Computed values

Formula; System; Theory; Remark; Shortest bond from adsorbate Co to surface Si [Å]; Longest C-C bond length within the adsorbate [Å]; Longest Co-N bond length within the adsorbate [Å]; Longest C-N bond length within the adsorbate [Å]
Co(iPr-dad)2 adsorbed on Co/Si-terminated CoSi(100) precovered with 15.4 Si per nm²; 1.56 nm² cell, iPr-dad: 1,4-diisopropyl-1,4-diazabutadiene; rev-vdW-DF2; "the surface itself rearranges; an adsorbed state may be short-lived; the layer is metastable"; 2.30; 1.53; 1.92; 1.49